Compound & Symmetry & Case & Functional & Ionization potential [eV] & experiment \\
\hline
ordered PtSe1.5Te0.5 & - & ultrathin sheet & DFT (r2SCAN) & 5.4 & - \\
Bi2SSe2 & Pnma & (001) surface, 5.8 Å film & DFT (PBEsol) & 5.2 & - \\
SnO & P212121 & (010) surface, 13.6 Å film & DFT (r2SCAN) & 5.0 & SnO (P4/nmm): ionisation energy = 4.65 eV (film, p-type, measured in air, photoelectron spectroscopy in air) \\
Ti2ZrHf2S10 & C2/m & ultrathin sheet, 1-layer & HSE06+D3(BJ) & 6.7 & - \\
VTlCs2Se4 & I-42m & (100) surface, 12.7 Å thick layer & WC & 5.2 & - \\
CoLaC2 & Cc & (010) surface, 5.4 Å thick layer & DFT (PBEsol) & 3.0 & - \\
germanium phosphide & R3m & ultrathin sheet, 1-layer & DFT (PBEsol) & 5.8 & - \\
Bi2CdK4 & R-3m & (11-20) surface, 12.2 Å thick layer & DFT (PBEsol) & 3.1 & - \\
SnCdGe2O6 & C2/c & (001) surface, 5.3 Å thick layer & DFT-LDA & 6.4 & - \\
Ga2SeS & - & sheet & r²SCAN+D3(BJ)-ATM & 6.2 & - \\
diamond cubic Si & Fd-3m & (311) surface, 9.8 Å film, hydrogen-capped & HISS & 5.6 & - \\
sodium nickelate & Pmmn & (010) surface, 9.0 Å thick layer & DFT (r2SCAN) & 4.2 & - \\
RaSr2F6 & I4/mmm & (100) surface, 8.4 Å film & HSE12 & 8.3 & - \\
HfGeO4 & P4/nbm & (100) surface, 12.7 Å film & DFT-LDA & 7.8 & - \\
CuNaC2 & P4/mmm & (110) surface, 13.1 Å thick layer & HLE17 & 6.3 & - \\
ZnRbP & P63/mmc & (11-20) surface, 4.1 Å thick layer & HISS & 3.3 & - \\